Calculated properties

Ni2ZrGe2 in I4/mmm, no. 139 / hybrid DFT (HSE06) / calculated band-gap energy 0.00 eV
La2Pd2In in P4/mbm, no. 127 / DFT (PBEsol) / DOS within ~0.4 eV of E_F 0.656 states/eV per atom
ScIr2Ga4 in R-3m, Si substituting for Ga (10-fold site), 1 in 16 / mBEEF (remark: doubtful: it includes the strain energy of another functional's geometry) / substitutional energy -0.13 eV
Mg3In2Ge3N8 in P-4, no. 81, Al(Ge) defect (site 2 of 2), 1/6 substitution / DFT (PBEsol) / calculated width of the largest electronic gap close to E_F 1.563 eV / calculated ε(lowest unoccupied) − ε(highest occupied) 0.000 eV